DFT results

## ordered Hf0.25Zr0.5Ti0.25O2 (I-42m), -1% isotropic strain within the (001) plane
r²SCAN results
ΔE vs. the undeformed cell: 3.656 meV per atom
mean in-plane stress (negative in compression): -5.394 GPa